Calculated properties

Q: What does DFT (r2SCAN) give for monoclinic Hf6C5S (#12)?
A: The ΔEf is -1.16 eV per atom.

Q: What does r2SCAN+rVV10 give for monoclinic Ag2Ba2Te3 (#12)?
A: The ΔEf is -1.23 eV per atom.

Q: What does DFT (r2SCAN) give for carrollite (copper cobalt sulfide)?
A: The ΔEf is -0.52 eV per atom.

Task: estimate the DFT (r2SCAN) result for hexagonal Co4LaB (#191).
Answer: ΔEf -0.10 eV per atom

Task: estimate the r2SCAN+rVV10 result for tetragonal Be2SrN2 (#140).
Answer: ΔEf -1.27 eV per atom

Q: What does DFT (r2SCAN) give for orthorhombic In3AgGd2 (#25)?
A: The ΔEf is -0.54 eV per atom.

Task: estimate the DFT (r2SCAN) result for orthorhombic HfP2S6 (#43).
Answer: ΔEf -0.80 eV per atom

Task: estimate the r2SCAN+rVV10 result for NaAg3TiTe4 (P-43m).
Answer: ΔEf -0.48 eV per atom

Task: estimate the DFT (r2SCAN) result for tetragonal Cu4ZrSi2 (#136).
Answer: ΔEf -0.39 eV per atom

Task: estimate the DFT (r2SCAN) result for orthorhombic Rh5Sr2B4 (#69).
Answer: ΔEf -0.64 eV per atom

Task: estimate the DFT (r2SCAN) result for La2O (P4/mmm).
Answer: ΔEf -2.01 eV per atom

Task: estimate the r2SCAN+rVV10 result for orthorhombic Au3Yb (#59).
Answer: ΔEf -0.68 eV per atom

Q: What does r2SCAN+rVV10 give for orthorhombic Ag2K2GeSe4 (#70)?
A: The ΔEf is -0.73 eV per atom.

Q: What does r2SCANh give for BiScO3 (R3c)?
A: The ΔEf is -2.54 eV per atom.

Q: What does DFT (r2SCAN) give for Sr4Sn11NbO16 (P1)?
A: The ΔEf is -1.82 eV per atom.

Q: What does r2SCAN+rVV10 give for kesterite SnBeCu2S4?
A: The ΔEf is -0.63 eV per atom.

Task: estimate the DFT (r2SCAN) result for tetragonal Y3AsTe2 (#139).
Answer: ΔEf -1.66 eV per atom

Task: estimate the DFT (r2SCAN) result for Ga2SbAs (I-42d).
Answer: ΔEf -0.33 eV per atom

Q: What does hybrid DFT (HSE06) give for orthorhombic PbAg2GeS4 (#40)?
A: The ΔEf is -0.38 eV per atom.
In experiments on PbAg2GeS4 (phase not stated), the formation enthalpy is -303.6 kJ/mol (298 K, saturated solid solution based on the compound, extrapolated from 240-290 C, EMF).

Task: estimate the DFT (r2SCAN) result for hexagonal PdMgY (#189).
Answer: ΔEf -0.69 eV per atom

Task: estimate the r2SCAN+U result for Bi7Cu16SeO32 (C2).
Answer: ΔEf -0.91 eV per atom

Task: estimate the hybrid DFT (HSE06) result for Ag2HgGeSe2S2 (Pmn21).
Answer: ΔEf -0.32 eV per atom

Q: What does DFT (r2SCAN) give for triclinic Ru2Sr3O9 (#2)?
A: The ΔEf is -2.01 eV per atom.

Task: estimate the DFT (r2SCAN) result for tetragonal SnSrLi2Se4 (#121).
Answer: ΔEf -1.32 eV per atom